First-principles data

Compound  Space group  Theory  Result
(NH4)4P4S8·2H2O  Pbam, orthorhombic  r2SCAN+rVV10  O 2p PDOS per atom integrated over occupied states 5.0; centroid of the occupied O 2p PDOS (E_VBM = 0) -5.24 eV; S 3p PDOS per atom integrated over occupied states 4.6; centroid of the occupied S 3p PDOS (E_VBM = 0) -1.80 eV
ordered In0.5Ga0.5Cl2  Pnma, orthorhombic  r2SCAN+rVV10  Cl 3p PDOS per atom integrated over occupied states 5.4; centroid of the occupied Cl 3p PDOS (E_VBM = 0) -2.40 eV